First-principles data

rutile SnO2 (space group P42/mnm), F on O's site next to Zn on Sn's site, charge 0, spin 1/2, about Cs symmetry, nucleus: Sn with 6 O at 2.03 to 2.09 Å, 4.8 Å from the atom with the most spin, mean of 2 alike; HSE06 hybrid DFT (remark: the isotropic part lacks core polarization); ¹¹⁹Sn isotropic hyperfine parameter 13.1 MHz; axial component b of the tin-119 hyperfine tensor (A∥ = A_iso + 2b) -1.01 MHz